Calculated properties

Compound & Symmetry & System & Method & Remark & Result \\
\hline
ZnBe$_3$O$_4$ & No. 121 & Na interstitial defect & DFT (r2SCAN) & with one Be atom pushed out of its site, may include the filling of a band & binding energy for single-Na insertion -5.05 eV; voltage on addition of one Na atom -5.05 V \\
SrBiO$_3$ & No. 14 & Na interstitial defect & DFT (r2SCAN) & may include the filling of a band & binding energy for single-Na insertion -0.32 eV; voltage on addition of one Na atom -0.32 V \\
Ruddlesden–Popper Ba$_3$Zr$_2$O$_7$ & - & Na interstitial defect & DFT (r2SCAN) & may include the filling of a band & binding energy for single-Na insertion -2.68 eV; voltage on addition of one Na atom -2.68 V \\
Zr$_4$N$_3$ & No. 12 & Na interstitial defect & DFT (r2SCAN) & with the framework broken & binding energy for single-Na insertion -6.31 eV \\
zinc-blende CdS & - & Na interstitial defect & DFT (r2SCAN) & - & binding energy for single-Na insertion -0.20 eV; voltage on addition of one Na atom -0.20 V; change in cell volume induced by one extra sodium atom 23.6 Å3; change in total cell magnetisation on addition of one sodium atom 0.00 Bohr magnetons \\
La$_2$MgRuO$_6$ & No. 148 & Na interstitial defect & DFT (r2SCAN) & - & binding energy for single-Na insertion -2.54 eV; voltage on addition of one Na atom -2.54 V; change in cell volume induced by one extra sodium atom 17.8 Å3; change in total cell magnetisation on addition of one sodium atom -1 Bohr magnetons \\
InN & - & Na interstitial defect & DFT (r2SCAN) & - & binding energy for single-Na insertion -1.40 eV; voltage on addition of one Na atom -1.40 V; change in cell volume induced by one extra sodium atom 12.8 Å3; change in total cell magnetisation on addition of one sodium atom 0.00 Bohr magnetons \\
α′-Ga$_2$S$_3$ & No. 9 & Na interstitial defect & DFT (r2SCAN) & may include the filling of a band & binding energy for single-Na insertion -0.09 eV; voltage on addition of one Na atom -0.09 V \\
B-type Dy$_2$O$_3$ & - & Na interstitial defect & DFT (r2SCAN) & may include the filling of a band & binding energy for single-Na insertion -3.05 eV; voltage on addition of one Na atom -3.05 V \\
CdZn$_3$Te$_4$ & No. 215 & Na interstitial defect & r²SCAN+rVV10 & may include the filling of a band & binding energy for single-Na insertion -0.72 eV; voltage on addition of one Na atom -0.72 V \\
sapphire (Al$_2$O$_3$) & - & Na interstitial defect & DFT (r2SCAN) & may include the filling of a band & binding energy for single-Na insertion -7.33 eV; voltage on addition of one Na atom -7.33 V \\
NbSiO$_4$ & No. 141 & Na interstitial defect & DFT (r2SCAN) & - & binding energy for single-Na insertion -2.01 eV; voltage on addition of one Na atom -2.01 V; change in cell volume induced by one extra sodium atom 12.4 Å3; change in total cell magnetisation on addition of one sodium atom 1 Bohr magnetons \\
MgSi$_{23}$ & No. 223 & Na interstitial defect & DFT (r2SCAN) & - & binding energy for single-Na insertion 0.52 eV; voltage on addition of one Na atom 0.52 V; change in cell volume induced by one extra sodium atom -0.2 Å3; change in total cell magnetisation on addition of one sodium atom 0.00 Bohr magnetons \\
zinc-blende GeSi & No. 216 & Na interstitial defect & DFT (r2SCAN) & may include the filling of a band & binding energy for single-Na insertion -1.68 eV; voltage on addition of one Na atom -1.68 V \\